Calculated properties

According to DFT (PBE), Sn$_2$ZrHfSi$_4$O$_{16}$ (P$\bar{4}$m2, No. 115) has a mean electron effective mass of 0.42 m_e.

At the r2SCAN meta-GGA level, SnSiO$_4$ (C222$_1$, No. 20) shows a mean electron effective mass of 0.54 m_e.

At the GLLB-SC level, HfSiC2 (P3m1) shows a mean electron effective mass of 0.84 m_e.

According to r2SCAN meta-GGA, Al$_5$P$_3$Sb$_2$ (I$\bar{4}$m2, No. 119) (remark: doubtful) has a mean electron effective mass of 0.49 m_e.